At the OFR2 level, a Ge dopant on a Cu site in Pt7Cu (space group Fm-3m, No. 225) (1 out of 4) shows a density of states within about 0.4 eV of the Fermi level of 1.125 states/eV per atom.
At the HSE06 level, Co2CuPtNi3 (space group P-1, No. 2) shows a density of states within about 0.4 eV of the Fermi level of 0.296 states/eV per atom, a spin polarisation near the Fermi level of -30.92 % and a largest spin moment on one atom of 2.204 μB.
According to PBEsol, BaNiSiGe (space group Pm, No. 6) has a volume of 20.3 Å³ per atom.
According to r2SCAN, Cr5WOs2S8 (space group P1, No. 1) has a density of 7.872 g/cm³, a mean distance to the nearest neighbour of 2.271 Å, a lattice constant a of 6.119 Å, a lattice constant b of 6.145 Å, a lattice constant c of 6.215 Å and a mean distance from W to its 5 nearest neighbours of 2.447 Å.